Fe4Os (space group Fmmm, orthorhombic) by OFR2 => mass density 11.36 g/cm^3, Fermi-level density of states 0.77 per eV per atom
Sc2O2Se (space group P-3m1, trigonal) by HSE06 => calculated band gap E_g 2.11 eV
Ba2Sm2MnFe2ScO11 (space group P21) by r2SCAN => modulus of rigidity 63 GPa, tensile modulus 164 GPa
KTiCd5 (space group P3m1, trigonal) by r2SCAN => V/N 24.3 Å3/atom